{"formula": "Ru4Si3(001) contact to CaF2(110)", "xc": "r2SCAN+rVV10 with HSE06 band edges", "remark": "this method failed a lab check: a barrier's change between two metals on one substrate", "Schottky barrier height for electrons [eV]": 3.48, "Schottky barrier height for holes [eV]": 6.01}